Relaxed structures from a DFT study of Au on Si's site next to Ga on Si's site in Si (Fd-3m)

They can include metastable forms and reference structures, such as a clean host or a free molecule. Learned potentials proposed many of the starting structures, and made any amorphous part.

A periodic cell (AuGaSi214, net moment 2 μB), relaxed in HSE06:
216
Lattice="16.3327 0 0 0 0 16.3327 0 -16.3327 0" pbc="T T T"
Si 0.682 -15.652 0.68
Si 11.573 -15.653 0.673
Si 6.133 -15.648 0.683
Si 3.406 -12.926 0.682
Si 8.849 -12.93 0.677
Si 14.292 -12.934 0.673
Si 0.681 -10.208 0.68
Si 6.125 -10.206 0.681
Si 11.568 -10.21 0.677
Si 3.401 -7.482 0.687
Si 8.845 -7.486 0.681
Si 14.287 -7.494 0.683
Si 0.68 -4.765 0.684
Si 6.121 -4.763 0.687
Si 11.565 -4.767 0.682
Si 3.404 -2.041 0.684
Si 8.846 -2.042 0.68
Si 14.291 -2.043 0.68
Si 4.768 -14.289 2.039
Si 10.211 -14.292 2.034
Si 15.653 -14.29 2.038
Si 2.045 -11.56 2.037
Si 7.487 -11.568 2.039
Si 12.931 -11.572 2.034
Si 4.764 -8.844 2.044
Si 10.207 -8.848 2.039
Si 15.652 -8.847 2.041
Si 2.041 -6.12 2.049
Si 7.483 -6.125 2.044
Si 12.927 -6.129 2.039
Si 4.759 -3.402 2.049
Si 10.199 -3.406 2.037
Si 15.651 -3.403 2.042
Si 2.042 -0.68 2.042
Si 7.486 -0.681 2.041
Si 12.928 -0.681 2.038
Si 14.291 -15.652 3.398
Si 3.405 -15.648 3.398
Si 8.843 -15.648 3.393
Si 0.681 -12.917 3.388
Si 6.125 -12.926 3.402
Si 11.569 -12.93 3.396
Si 3.401 -10.201 3.405
Si 8.845 -10.206 3.402
Si 14.287 -10.205 3.393
Si 0.677 -7.484 3.403
Si 6.12 -7.481 3.406
Si 11.565 -7.486 3.402
Si 3.393 -4.754 3.417
Si 8.839 -4.763 3.405
Si 14.286 -4.766 3.398
Si 0.678 -2.039 3.403
Si 6.123 -2.038 3.403
Si 11.556 -2.042 3.388
Si 2.045 -14.27 4.741
Si 15.654 -11.555 4.749
Si 12.909 -3.406 4.741
Si 10.194 -0.683 4.749
Si 7.487 -14.288 4.759
Si 12.929 -14.29 4.757
Si 4.764 -11.563 4.763
Si 10.208 -11.569 4.759
Si 2.041 -8.838 4.768
Si 7.483 -8.844 4.763
Si 12.927 -8.848 4.759
Si 4.758 -6.119 4.769
Si 10.201 -6.125 4.763
Si 15.647 -6.124 4.763
Si 2.029 -3.39 4.782
Si 7.477 -3.402 4.768
Si 4.763 -0.676 4.763
Si 15.65 -0.679 4.761
Si 0.685 -15.623 6.092
Si 6.128 -15.648 6.121
Si 11.548 -15.647 6.103
Si 3.405 -12.925 6.122
Si 8.845 -12.926 6.121
Si 14.286 -12.909 6.103
Si 0.68 -10.204 6.123
Si 6.121 -10.201 6.125
Si 11.565 -10.206 6.121
Si 3.393 -7.471 6.133
Si 8.839 -7.482 6.125
Si 14.286 -7.489 6.121
Si 0.657 -4.753 6.135
Si 6.11 -4.754 6.133
Si 11.564 -4.766 6.122
Si 3.391 -2.018 6.135
Si 8.843 -2.041 6.123
Si 14.262 -2.046 6.092
Si 15.662 -14.263 7.449
Si 12.902 -0.691 7.449
Si 4.785 -14.27 7.482
Si 10.204 -14.29 7.481
Si 2.043 -11.565 7.483
Si 7.489 -11.56 7.482
Si 12.929 -11.565 7.481
Si 10.199 -8.85 7.482
Si 4.759 -8.838 7.486
Si 15.651 -8.845 7.484
Si 2.029 -6.106 7.497
Si 7.477 -6.12 7.486
Si 12.909 -6.146 7.482
Si 4.745 -3.39 7.497
Si 10.204 -3.404 7.483
Si 15.562 -3.416 7.472
Si 7.484 -0.679 7.484
Si 2.055 -0.59 7.472
Si 14.251 -15.612 8.738
Si 8.846 -15.652 8.845
Si 3.434 -15.623 8.842
Si 0.682 -12.926 8.845
Si 6.138 -12.917 8.846
Si 11.567 -12.928 8.838
Si 3.404 -10.204 8.846
Si 8.846 -10.208 8.846
Si 14.291 -10.207 8.844
Si 0.678 -7.485 8.848
Si 6.123 -7.484 8.85
Si 11.556 -7.5 8.846
Si 8.843 -4.765 8.846
Si 14.262 -4.796 8.842
Ga 0.758 -2.119 8.769
Si 6.124 -2.039 8.848
Si 11.565 -2.043 8.845
Si 3.391 -4.752 8.87
Si 2.077 -14.263 10.197
Si 7.489 -14.29 10.207
Si 12.937 -14.299 10.193
Si 4.777 -11.555 10.205
Si 10.209 -11.57 10.205
Si 15.655 -11.567 10.204
Si 2.042 -8.845 10.208
Si 7.486 -8.847 10.207
Si 12.928 -8.85 10.207
Si 4.763 -6.124 10.212
Si 10.194 -6.138 10.205
Si 15.65 -6.127 10.209
Si 7.484 -3.403 10.208
Si 12.902 -3.439 10.197
Si 4.766 -0.679 10.209
Si 10.206 -0.683 10.204
Si 2.055 -3.416 10.298
Au 15.548 -0.577 10.311
Si 6.128 -15.652 11.568
Si 11.58 -15.663 11.557
Si 0.789 -15.612 11.609
Si 3.424 -12.909 11.574
Si 8.854 -12.934 11.567
Si 14.302 -12.941 11.557
Si 0.682 -10.207 11.568
Si 6.133 -10.205 11.572
Si 11.573 -10.215 11.567
Si 3.405 -7.489 11.573
Si 8.843 -7.494 11.572
Si 14.291 -7.489 11.568
Si 0.685 -4.796 11.598
Si 6.128 -4.766 11.573
Si 11.548 -4.785 11.574
Si 14.251 -2.15 11.609
Si 3.434 -2.046 11.598
Si 8.846 -2.043 11.568
Si 4.77 -14.29 12.93
Si 10.22 -14.298 12.922
Si 15.666 -14.299 12.922
Si 2.046 -11.565 12.93
Si 7.493 -11.572 12.928
Si 12.937 -11.581 12.922
Si 10.211 -8.854 12.928
Si 4.768 -8.848 12.932
Si 15.652 -8.85 12.931
Si 7.487 -6.129 12.932
Si 12.929 -6.131 12.93
Si 10.204 -3.407 12.93
Si 7.489 -0.681 12.931
Si 12.938 -0.695 12.922
Si 2.045 -6.146 12.95
Si 4.785 -3.406 12.95
Si 15.662 -3.439 12.958
Si 2.077 -0.691 12.958
Si 8.854 -15.653 14.286
Si 14.302 -15.663 14.279
Si 3.424 -15.647 14.311
Si 0.688 -12.928 14.292
Si 6.131 -12.93 14.291
Si 11.574 -12.935 14.285
Si 3.406 -10.206 14.295
Si 8.849 -10.21 14.291
Si 14.292 -10.215 14.286
Si 0.681 -7.5 14.304
Si 6.125 -7.486 14.295
Si 11.569 -7.492 14.291
Si 3.405 -4.766 14.295
Si 8.845 -4.767 14.295
Si 14.286 -4.785 14.311
Si 0.682 -2.043 14.294
Si 6.138 -2.042 14.304
Si 11.567 -2.049 14.292
Si 7.493 -14.292 15.648
Si 12.937 -14.298 15.64
Si 10.212 -11.573 15.647
Si 12.931 -8.854 15.648
Si 2.046 -14.29 15.655
Si 4.768 -11.569 15.651
Si 15.654 -11.57 15.651
Si 2.045 -8.85 15.661
Si 7.487 -8.848 15.652
Si 4.764 -6.125 15.658
Si 10.208 -6.129 15.651
Si 15.654 -6.138 15.665
Si 2.043 -3.404 15.655
Si 7.489 -3.406 15.661
Si 12.929 -3.407 15.655
Si 4.777 -0.683 15.665
Si 10.209 -0.683 15.651
Si 15.655 -0.683 15.653

A periodic cell (AuGaSi214, charge -2), relaxed in HSE06:
216
Lattice="16.3327 0 0 0 0 16.3327 0 -16.3327 0" pbc="T T T"
Si 0.682 -15.654 0.672
Si 11.579 -15.655 0.663
Si 6.142 -15.649 0.688
Si 3.405 -12.926 0.681
Si 8.853 -12.931 0.674
Si 14.294 -12.94 0.663
Si 0.68 -10.205 0.683
Si 6.125 -10.207 0.681
Si 11.57 -10.214 0.674
Si 3.399 -7.479 0.69
Si 8.845 -7.486 0.681
Si 14.288 -7.503 0.688
Si 0.68 -4.763 0.681
Si 6.118 -4.76 0.69
Si 11.565 -4.766 0.681
Si 3.402 -2.041 0.681
Si 8.844 -2.041 0.682
Si 14.293 -2.043 0.672
Si 4.769 -14.288 2.039
Si 10.215 -14.295 2.027
Si 15.654 -14.292 2.035
Si 2.045 -11.559 2.038
Si 7.489 -11.57 2.038
Si 12.934 -11.576 2.027
Si 4.763 -8.843 2.045
Si 10.209 -8.85 2.038
Si 15.653 -8.844 2.044
Si 7.482 -6.124 2.045
Si 12.927 -6.13 2.039
Si 10.198 -3.406 2.038
Si 15.65 -3.401 2.041
Si 2.04 -0.679 2.041
Si 7.483 -0.682 2.043
Si 12.931 -0.682 2.035
Si 2.038 -6.115 2.054
Si 4.754 -3.399 2.054
Si 14.291 -15.652 3.4
Si 3.404 -15.646 3.399
Si 8.839 -15.649 3.384
Si 0.68 -12.916 3.387
Si 6.123 -12.924 3.403
Si 11.571 -12.932 3.391
Si 3.399 -10.198 3.408
Si 8.845 -10.207 3.402
Si 14.288 -10.2 3.384
Si 0.673 -7.479 3.409
Si 6.117 -7.479 3.409
Si 11.563 -7.484 3.403
Si 8.836 -4.76 3.408
Si 14.285 -4.765 3.398
Si 3.387 -4.748 3.425
Si 0.674 -2.035 3.407
Si 6.117 -2.034 3.409
Si 11.554 -2.041 3.387
Si 2.04 -14.273 4.744
Si 15.65 -11.543 4.737
Si 12.912 -3.401 4.744
Si 10.182 -0.678 4.737
Si 7.488 -14.288 4.757
Si 12.926 -14.288 4.757
Si 4.761 -11.562 4.766
Si 10.21 -11.571 4.757
Si 2.038 -8.834 4.773
Si 7.482 -8.843 4.764
Si 12.927 -8.849 4.757
Si 4.754 -6.115 4.773
Si 10.2 -6.122 4.765
Si 15.647 -6.117 4.771
Si 2.023 -3.384 4.794
Si 7.473 -3.399 4.773
Si 4.755 -0.676 4.772
Si 15.648 -0.677 4.771
Si 11.534 -15.655 6.086
Si 0.678 -15.611 6.105
Si 6.128 -15.646 6.123
Si 3.402 -12.926 6.124
Si 8.846 -12.926 6.122
Si 14.294 -12.895 6.086
Si 0.68 -10.207 6.125
Si 6.118 -10.198 6.128
Si 11.565 -10.207 6.121
Si 3.387 -7.463 6.14
Si 8.836 -7.479 6.128
Si 14.284 -7.49 6.122
Si 11.565 -4.764 6.124
Si 6.101 -4.748 6.14
Si 8.845 -2.041 6.125
Si 14.25 -2.039 6.104
Si 0.639 -4.736 6.152
Si 3.373 -2 6.154
Si 15.625 -14.254 7.437
Si 12.893 -0.653 7.438
Si 4.782 -14.273 7.486
Si 10.208 -14.289 7.476
Si 2.034 -11.575 7.492
Si 7.489 -11.559 7.481
Si 12.928 -11.569 7.476
Si 10.197 -8.85 7.481
Si 4.754 -8.834 7.488
Si 15.65 -8.846 7.487
Si 2.023 -6.094 7.504
Si 7.473 -6.115 7.488
Si 12.911 -6.145 7.486
Si 4.732 -3.384 7.504
Si 10.214 -3.395 7.492
Si 15.563 -3.39 7.499
Si 7.485 -0.679 7.487
Si 2.026 -0.592 7.501
Si 14.3 -15.661 8.72
Si 8.854 -15.654 8.845
Si 3.422 -15.611 8.849
Si 0.68 -12.953 8.846
Si 6.139 -12.916 8.847
Si 11.575 -12.936 8.845
Si 3.402 -10.207 8.847
Si 8.844 -10.205 8.847
Si 14.293 -10.215 8.845
Si 11.554 -7.501 8.847
Si 8.845 -4.763 8.847
Si 14.249 -4.785 8.848
Ga 0.676 -2.042 8.849
Si 11.592 -2.041 8.846
Si 0.674 -7.481 8.853
Si 6.118 -7.479 8.853
Si 3.374 -4.735 8.888
Si 6.12 -2.035 8.853
Si 12.966 -14.326 10.146
Si 2.089 -14.254 10.235
Si 7.492 -14.292 10.206
Si 10.21 -11.571 10.196
Si 15.658 -11.582 10.202
Si 4.79 -11.543 10.209
Si 12.931 -8.853 10.206
Si 2.04 -8.846 10.209
Si 7.483 -8.844 10.206
Si 10.182 -6.151 10.209
Si 4.755 -6.117 10.212
Si 15.648 -6.117 10.211
Si 12.893 -3.451 10.234
Si 7.485 -3.401 10.209
Si 4.755 -0.677 10.211
Si 10.222 -0.686 10.202
Si 2.027 -3.389 10.296
Au 15.499 -0.526 10.36
Si 11.617 -15.675 11.545
Si 14.313 -12.977 11.546
Si 0.806 -15.66 11.56
Si 6.126 -15.652 11.568
Si 3.441 -12.895 11.565
Si 8.864 -12.94 11.565
Si 0.682 -10.215 11.567
Si 6.142 -10.2 11.572
Si 11.579 -10.225 11.565
Si 3.404 -7.49 11.575
Si 8.839 -7.503 11.572
Si 14.291 -7.488 11.568
Si 0.678 -4.785 11.61
Si 6.128 -4.765 11.575
Si 11.534 -4.802 11.565
Si 14.303 -2.169 11.556
Si 3.422 -2.039 11.609
Si 8.854 -2.043 11.566
Si 4.77 -14.288 12.933
Si 10.24 -14.314 12.907
Si 15.714 -14.326 12.894
Si 2.05 -11.569 12.931
Si 7.499 -11.576 12.925
Si 12.952 -11.6 12.907
Si 10.215 -8.86 12.925
Si 15.654 -8.853 12.928
Si 4.77 -8.849 12.932
Si 2.041 -6.145 12.948
Si 7.488 -6.13 12.932
Si 12.926 -6.131 12.933
Si 4.783 -3.401 12.948
Si 10.208 -3.411 12.931
Si 7.492 -0.682 12.928
Si 12.968 -0.742 12.892
Si 15.625 -3.451 12.966
Si 2.089 -0.653 12.966
Si 14.314 -15.674 14.243
Si 3.441 -15.655 14.325
Si 8.864 -15.655 14.28
Si 0.681 -12.936 14.285
Si 6.136 -12.932 14.288
Si 11.582 -12.943 14.277
Si 3.405 -10.207 14.295
Si 8.853 -10.214 14.289
Si 14.294 -10.225 14.28
Si 0.68 -7.501 14.305
Si 6.124 -7.484 14.296
Si 11.571 -7.497 14.288
Si 3.403 -4.764 14.295
Si 8.846 -4.766 14.294
Si 14.294 -4.802 14.325
Si 0.68 -2.041 14.267
Si 6.14 -2.041 14.305
Si 11.577 -2.042 14.283
Si 7.499 -14.295 15.644
Si 12.953 -14.314 15.62
Si 4.77 -11.571 15.65
Si 10.218 -11.579 15.641
Si 15.663 -11.571 15.649
Si 12.934 -8.86 15.645
Si 10.21 -6.131 15.65
Si 2.034 -3.395 15.645
Si 10.211 -0.692 15.648
Si 15.658 -0.686 15.638
Si 2.05 -14.289 15.651
Si 2.046 -8.85 15.662
Si 7.489 -8.85 15.651
Si 15.65 -6.151 15.677
Si 4.761 -6.122 15.659
Si 7.489 -3.406 15.662
Si 12.928 -3.411 15.651
Si 4.79 -0.678 15.677
